Simulation summary

According to r²SCAN+D3(BJ)-ATM, C7H4F2Se [P21/m] has a V/N of 13.6 Å³ per atom.

At the PBEsol+U level, Zn2BaCs2Se4 [C2/m] (remark: doubtful) shows a direction-averaged hole mass mh (harmonic mean) of 0.918 m₀.